Computed values

tetragonal GaMnY (space group P4/nmm) by r2SCAN meta-GGA -> maximum on-site magnetic moment 3.85 μB, magnetic polarization J 0.00 T, modulus of the electron spin polarization P(E$_F$) 0.0 %, energy advantage of parallel spin alignment over the best alternative arrangement -210 meV per magnetic atom
trigonal WVKBr$_6$ (space group P3) by r2SCAN+U -> maximum on-site magnetic moment 2.53 μB, magnetic polarization J 0.00 T, energy advantage of parallel spin alignment over the best alternative arrangement -123 meV per magnetic atom
K2NiF4-type MoSr$_2$O$_4$ by r2SCAN meta-GGA -> maximum on-site magnetic moment 0.85 μB, magnetic polarization J 0.00 T, modulus of the electron spin polarization P(E$_F$) 0.0 %, energy advantage of parallel spin alignment over the best alternative arrangement -72 meV per magnetic atom
YCrFeSi2 (space group I-4m2) by r2SCAN meta-GGA -> maximum on-site magnetic moment 2.14 μB, magnetic polarization J 0.00 T, modulus of the electron spin polarization P(E$_F$) 0.0 %, energy advantage of parallel spin alignment over the best alternative arrangement -37 meV per magnetic atom